Within r2SCAN, Hf₇CN₆ (R-3m) (-2% biaxial strain in the (0001) plane) is found to have a mean density of states in a window of roughly ±0.4 eV centred on E_F of 0.260 states/eV per atom, an energy difference ΔE with respect to the unstrained lattice of 15.67 meV per atom and a mean in-plane stress (negative in compression) of -10.89 GPa. Within PW91, LiLaBi₂O₇ (I-4m2) (remark: doubtful) is found to have a mean density of states in a window of roughly ±0.4 eV centred on E_F of 0.163 states/eV per atom. MgNiTe₄ (P2₁/c) was studied in LDA, where its mean density of states in a window of roughly ±0.4 eV centred on E_F equals 0.514 states/eV per atom. Within r2SCAN, Ag₃CuIn₈ (C222) (-1.5% biaxial strain in the (001) plane) (remark: doubtful) is found to have a mean density of states in a window of roughly ±0.4 eV centred on E_F of 0.292 states/eV per atom and an energy difference ΔE with respect to the unstrained lattice of 5.153 meV per atom. Ga₆SbBi₅ (Pmm2) (+2.4% uniaxial strain along [100], other dimensions held) was studied in LDA, where its mean density of states in a window of roughly ±0.4 eV centred on E_F equals 0.115 states/eV per atom. V₃MoSe₆Te₂ (Pm) was studied in rev-vdW-DF2, where its mean density of states in a window of roughly ±0.4 eV centred on E_F equals 0.569 states/eV per atom, its DOS spin polarization near E_F equals -13.63 % and its maximum site-projected spin moment equals 0.832 Bohr magnetons. Within PBEsol, MnFe₃Ni₁₂ (P4/mmm) (+1.6% biaxial strain in the (001) plane) is found to have a mean density of states in a window of roughly ±0.4 eV centred on E_F of 0.848 states/eV per atom, a DOS spin polarization near E_F of -39.77 %, a maximum site-projected spin moment of 3.176 Bohr magnetons, an energy difference ΔE with respect to the unstrained lattice of 4.605 meV per atom and a mean in-plane stress (negative in compression) of 4.166 GPa. Ni₁₀Zn₃Si₃ (Amm2) was studied in LDA, where its mean density of states in a window of roughly ±0.4 eV centred on E_F equals 0.511 states/eV per atom. Within TPSS, CrTaN₂ (P4/mmm) (no spin) is found to have a mean density of states in a window of roughly ±0.4 eV centred on E_F of 0.978 states/eV per atom. Zn4HgSnS6 (P-3m1) was studied in PBE, where its mean density of states in a window of roughly ±0.4 eV centred on E_F equals 0.139 states/eV per atom. TaSiC₂ (P3m1) (+0.5% biaxial strain in the (0001) plane) was studied in PBE (remark: doubtful), where its mean density of states in a window of roughly ±0.4 eV centred on E_F equals 0.190 states/eV per atom. Within PBEsol, TiV₃O₈ (P2/m) (-0.75% biaxial strain in the (001) plane) is found to have a mean density of states in a window of roughly ±0.4 eV centred on E_F of 0.448 states/eV per atom, a DOS spin polarization near E_F of 76.12 %, a maximum site-projected spin moment of 1.125 Bohr magnetons, an energy difference ΔE with respect to the unstrained lattice of 1.153 meV per atom and a mean in-plane stress (negative in compression) of -2.305 GPa. Within PBE, Pt2Al9 (P21/c) is found to have a mean density of states in a window of roughly ±0.4 eV centred on E_F of 0.272 states/eV per atom. RuCo3Si8 (C2/m) was studied in PBE, where its mean density of states in a window of roughly ±0.4 eV centred on E_F equals 0.434 states/eV per atom. LiAlVP3 (Ama2) was studied in PBE, where its mean density of states in a window of roughly ±0.4 eV centred on E_F equals 0.387 states/eV per atom. WV3O8 (C2/m) was studied in AM05+U, where its mean density of states in a window of roughly ±0.4 eV centred on E_F equals 0.159 states/eV per atom, its DOS spin polarization near E_F equals 77.76 % and its maximum site-projected spin moment equals 1.800 Bohr magnetons. ordered Hf₀.₅Zr₀.₅Si (Pmm2) was studied in AM05, where its mean density of states in a window of roughly ±0.4 eV centred on E_F equals 0.403 states/eV per atom. As₂AlB₃N₆ (P3m1) (at 4 GPa) was studied in GFN1-xTB (tight binding), where its mean density of states in a window of roughly ±0.4 eV centred on E_F equals 0.231 states/eV per atom. Pd₈Pb₃Si (P-6m2) (on the lattice of Pd8Ge3Si) was studied in r2SCAN, where its mean density of states in a window of roughly ±0.4 eV centred on E_F equals 0.335 states/eV per atom. HfTa₄W₂C₇ (R3m) (-1.5% biaxial strain in the (0001) plane) was studied in PBEsol, where its mean density of states in a window of roughly ±0.4 eV centred on E_F equals 0.324 states/eV per atom, its energy difference ΔE with respect to the unstrained lattice equals 9.146 meV per atom and its mean in-plane stress (negative in compression) equals -9.286 GPa. Mn₂PBr (Cm) (-2% uniaxial strain along [100]) was studied in r2SCAN, where its mean density of states in a window of roughly ±0.4 eV centred on E_F equals 0.194 states/eV per atom and its maximum site-projected spin moment equals 3.969 Bohr magnetons. Within LDA, MgSb₂ (P2₁/m) is found to have a mean density of states in a window of roughly ±0.4 eV centred on E_F of 0.341 states/eV per atom. Within LDA, Ta₂WMoAl₁₂ (Pmmm) (+3% shear strain between [001] and [010]) (remark: doubtful) is found to have a mean density of states in a window of roughly ±0.4 eV centred on E_F of 0.376 states/eV per atom. Within PBEsol, HfNb₃O₈ (Immm) (on the lattice of HfTi3O8) is found to have a mean density of states in a window of roughly ±0.4 eV centred on E_F of 0.512 states/eV per atom. NaLiFe₄O₆ (P-3m1) was studied in PBE, where its mean density of states in a window of roughly ±0.4 eV centred on E_F equals 0.589 states/eV per atom, its DOS spin polarization near E_F equals -60.84 % and its maximum site-projected spin moment equals 3.834 Bohr magnetons. PtCu₃Al₈ (C222) (-3% biaxial strain in the (100) plane, other dimensions held) was studied in RPBE, where its mean density of states in a window of roughly ±0.4 eV centred on E_F equals 0.378 states/eV per atom. Nb₃CN₂ (Pmmm) was studied in PBEsol, where its mean density of states in a window of roughly ±0.4 eV centred on E_F equals 0.458 states/eV per atom. IrPd₂Ni₅Si₈ (Pm) (+1.5% uniaxial strain along [100], other dimensions held) was studied in PBE, where its mean density of states in a window of roughly ±0.4 eV centred on E_F equals 0.310 states/eV per atom, its energy difference ΔE with respect to the unstrained lattice equals 2.462 meV per atom and its uniaxial stress (tension positive) equals 3.897 GPa. Hf₃ZrMoWN₆ (R3) (+2.4% biaxial strain in the (0001) plane) was studied in LAK, where its mean density of states in a window of roughly ±0.4 eV centred on E_F equals 0.442 states/eV per atom. Al₄Hf₂C₅ (R-3m) was studied in r2SCAN+SOC, where its mean density of states in a window of roughly ±0.4 eV centred on E_F equals 0.132 states/eV per atom. Within revPBE, ordered Hf₀.₅Zr₀.₅N (P3m1) is found to have a mean density of states in a window of roughly ±0.4 eV centred on E_F of 0.266 states/eV per atom. CdPbS2 (P4/mmm) was studied in PBEsol, where its mean density of states in a window of roughly ±0.4 eV centred on E_F equals 0.303 states/eV per atom.